According to HSE06 on r2SCAN geometries, an O atom (bonded to 1 In, 1 Ga and 1 Zn; 3.11 Å from the defect) at an O vacancy (charge 0; the missing O was bonded to 2 Ga and 2 Zn; nearest metals Ga at 1.5 Å, Ga at 1.6 Å, Zn at 2.5 Å, Zn at 3.3 Å and Zn at 3.6 Å) in low-density amorphous InGaZnO₄ (5.24 g/cm³) (remark: such values missed their lab check; a learned potential made the glass) has an electric quadrupole coupling constant C_Q of the O-17 nucleus of -5.90 MHz.
According to HSE06, a Si dangling bond (backed by three Si, a centre of the Pb family) near the interface of SiO2 on Si(001) under 1.5% biaxial compression (d_int = 0.9 Å (in Si, from interface #1)) (remark: one site in one model) has a net magnetic moment (spin only) in charge state -1 of 0.00 μB, a shortest interatomic distance from the Si atom to a bonded neighbor, Si, charge state -1 of 2.312 angstrom and an intrinsic atomic orbital charge, Si atom, q = -1 of -0.31 e.